Computed values

Within PBEsol ΔSCF on r2SCAN+rVV10 geometries, a surface O atom (bonded to Al, and to P of the adsorbate; accepting an H bond from O; 0.3 Å above the adsorbate-free surface's top heavy atom) beside reacted PCl3 (split into Cl2P (on O) and HCl (with H from the slab, with no bond to the surface)) on hydroxylated α-Al2O3(0001), with 15.3 bridging OH per nm² (coverage 0.73 per nm²) (remark: its lab check passed, but had no case like this; other products may be lower) is found to have a core-level O 1s binding energy (from the vacuum level of the adsorbate-free surface, calibrated to one measured line) of 536.01 eV and a core-level O 1s binding-energy shift (relative to the substrate's own line) of 1.67 eV.

Within RPBE ΔSCF on r2SCAN+rVV10 geometries, an O atom (in ClMoO2; bonded to Mo, and to W of the surface; one of 2 alike) of reacted MoO2Cl2 (split into ClMoO2 (on W) and Cl (on W)) on pristine tungsten (110) substrate (areal coverage of 0.88 per square nanometer) (remark: its lab check passed, but had no case like this; other products may be lower) is found to have a core-level O 1s binding energy (from the Fermi level, calibrated to one measured line) of 530.04 eV.

An O atom (in C6H19HfInN3O2; bonded to H and In; accepting an H bond from O) of the adsorbed product of the step In-O-H* + Hf(NMe2)4 → In-O-Hf(NMe2)3* + HNMe2 (earlier: InMe3 binds at O-H and loses Me as CH4, then H2O replaces the grafted group's Me with OH, releasing CH4 (twice)) on α-cristobalite SiO2(101) surface with 4.9 single silanol groups per nm² (areal coverage of 0.61 per square nanometer) was studied in r2SCAN ΔSCF on r2SCAN+rVV10 geometries (remark: its lab check passed, but had no case like this; the product may have lower forms), where its core-level O 1s binding energy (from the vacuum level of the adsorbate-free surface, calibrated to one measured line) equals 537.30 eV, its core-level O 1s binding-energy shift (relative to the substrate's own line) equals -0.67 eV, its initial-state part of the O 1s shift (relative to the substrate's own line) equals -0.39 eV and its final-state (screening) part of the O 1s shift (relative to the substrate's own line) equals -0.28 eV.

A surface O atom (bonded to 3 Hf, and to Hf of the adsorbate; 1.1 Å below the adsorbate-free surface's top heavy atom) beside the adsorbed product of the step O-H* + HfCp(NMe2)3 → O-Hf(C5H5)(NMe2)2* + HNMe2 on hydroxylated m-HfO2(-111) with terminal and bridging OH coverages of 2.3 and 2.3 nm⁻² (areal coverage of 0.76 per square nanometer) was studied in HSE06 ΔSCF on r2SCAN+rVV10 geometries (remark: its lab check passed, but had no case like this; the product may have lower forms), where its core-level O 1s binding energy (from the vacuum level of the adsorbate-free surface, calibrated to one measured line) equals 535.15 eV and its core-level O 1s binding-energy shift (relative to the substrate's own line) equals -0.04 eV.

Within HSE06 ΔSCF on r2SCAN+rVV10 geometries, an O atom (bonded to C, and to Zn of the surface) of intact adsorbed W(CO)6 on bare a-InGaZnO4 (areal coverage of 0.86 per square nanometer) (remark: its lab check passed, but had no case like this; one small patch, and a learned potential made the glass; a bond of the surface opens) is found to have a core-level O 1s binding energy (from the vacuum level of the adsorbate-free surface, calibrated to one measured line) of 537.70 eV and a core-level O 1s binding-energy shift (relative to the substrate's own line) of 1.65 eV.

Within PBEsol ΔSCF on r2SCAN+rVV10 geometries, an O atom (bonded to H and C, and to Mo of the surface) of intact adsorbed MeOH on pristine molybdenum (110) substrate (areal coverage of 0.89 per square nanometer) (remark: at best metastable, as a reacted form is lower) is found to have a core-level O 1s binding energy (from the Fermi level, calibrated to one measured line) of 533.49 eV.